* O vacancy with 2 neighboring O replaced by 2 N, near the a-SiO₂/a-InGaZnO₄ interface, d_int = 0.8 Å (in a-InGaZnO₄, from interface #1): HSE (remark: one site in one model; includes a wider rearrangement of the stack; an unsure charge correction; this method missed its lab check) (+4/0) charge transition level above the a-InGaZnO₄ VBM 1.83 eV
* V_O–S complex near the a-Al₂O₃/a-InGaZnO₄ interface, d_int = 0.4 Å (in a-Al₂O₃, from interface #2): r²SCAN (remark: one site in one model; a metastable level in HSE06; the glass itself may hold the carrier; a nearby site is lower; a lower state of another sort isn't counted; includes a wider rearrangement of the stack; the same calculation in HSE06 missed its lab check) (+1/0) charge transition level above the a-InGaZnO₄ VBM 0.60 eV